Crystal  Symmetry  Method  Remark  Magnetic moment [μB/atom]
WNb  Pm-3m  r²SCAN  -  0.0
Al4GeP3  P-43m  r²SCAN  -  0.0
Cu3La4Ba8O6N6  Immm  r²SCAN  -  0.0
Zr12CsSi12Te7Se5I  Amm2  r2SCAN+rVV10  -  0.0
Ag2BeSiSe4  Pc  r2SCAN+rVV10  -  0.0
Bi3Ba4  I-43d  GGA-PBEsol  -  0.0
GaGeTe (gallium germanium telluride)  R-3m  r2SCAN+rVV10  -  0.0
Ti20S21  Pmm2  r2SCAN+D3  -  0.0
Al2GaSe2S2  P-3m1  r2SCAN+rVV10  -  0.0
RuCa27C26Se9  P3m1  B3LYP  -  0.0
Al2HgSe2  P-3m1  r2SCAN+rVV10  -  0.0
NaBiSe2  Fd-3m  r2SCAN+rVV10  -  0.0
Be4PaN4  I4/m  r²SCAN  the magnetic order is undecided  0.1
VBaCsO4  Pnma  r²SCAN  -  0.0
CsLiMg3(BF4)8  P-1  r²SCAN  -  0.0
C40 niobium disilicide  P6_222  r²SCAN  -  0.0
Nb2FeB2  P4/mbm  r²SCAN  -  0.0
Na2La2AgB3O9  Amm2  r²SCAN  -  0.0
Zr14Na6N21  P-3  r²SCAN  -  0.0
RuHf7O16  P1  r²SCAN  -  0.0
Al7Au23CuLa16I  P1  r²SCAN  -  0.0
2H-SiC  P63mc  HSE06+D3  -  0.0
BaTi28Tc26Pd4  P4/mmm  r²SCAN  -  0.0
AlTaB4  Immm  r²SCAN  -  0.0